Calculated properties

- reactant complex of the gas-phase abstraction Cu(dmap)2 + OH → Cu(CH3N(CH3)CHCH(CH3)O)(dmap) + H2O, singlet; dmap: 1-dimethylamino-2-propoxide: ωB97X-D3(BJ) carbon–hydrogen distance for the bond that the reaction cleaves 1.09 Å, Mayer bond index of the C-H bond that the reaction cleaves 0.90, O-H bond distance (bond that forms during the reaction) 2.45 Å, MBO(O–H) for the bond formed during the reaction 0.00
- gas-phase abstraction Ir(cod)Cp + OH → Ir(cyclo[CH2CH2CHCHCH2CHCHCH])Cp + H2O, cod: 1,5-cyclooctadiene: ωB97X-D3(BJ) bond length r(C–H) (reactant 1, reacting bond) 1.10 Å, first-reactant Mayer bond order for the C–H bond that undergoes reaction 0.93, atomic charge of Ir in the first reactant from Hirshfeld population analysis 0.19 e, Hirshfeld charge of the reaction-site C atom in the first reactant -0.08 e
- reactant complex of the gas-phase abstraction Ru(CH2CHCHCH2)(PhEt) + O → Ru(cyclo[C(CHCH3)CHCHCHCHCH])(CH2CHCHCH2) + OH, triplet; PhEt: ethylbenzene: ωB97X-D3(BJ) carbon–hydrogen distance for the bond that the reaction cleaves 1.10 Å, Mayer bond index of the C-H bond that the reaction cleaves 0.94, O-H bond distance (bond that forms during the reaction) 2.62 Å, MBO(O–H) for the bond formed during the reaction 0.00
- transition state of the gas-phase abstraction Ru(cymene)(tmm) + F → Ru(cyclo[C(CH(CH3)2)CHCHC(CH2)CHCH])(tmm) + HF, doublet path; cymene: p-cymene, tmm: trimethylenemethane: ωB97X-D3(BJ) breaking carbon–hydrogen bond distance 1.36 Å, C–H Mayer BO (bond being broken) 0.53, incipient F–H bond distance 1.18 Å, forming-bond F-H Mayer BO 0.42
- gas-phase abstraction Pt(MeCp)(CH3)3 + O → Pt(MeCp)(CH2)(CH3)2 + OH: ωB97X-D3(BJ) bond length r(C–H) (reactant 1, reacting bond) 1.10 Å, first-reactant Mayer bond order for the C–H bond that undergoes reaction 0.96, atomic charge of Pt in the first reactant from Hirshfeld population analysis 0.49 e, Hirshfeld charge of the reaction-site C atom in the first reactant -0.22 e
- transition state of the gas-phase abstraction Pt(MeCp)(CH3)3 + O → Pt(cyclo[C(CH2)CHCHCHCH])(CH3)3 + OH, on the triplet potential energy surface: ωB97X-D3(BJ) breaking carbon–hydrogen bond distance 1.22 Å, C–H Mayer BO (bond being broken) 0.69, incipient O–H bond distance 1.34 Å, forming-bond O-H Mayer BO 0.36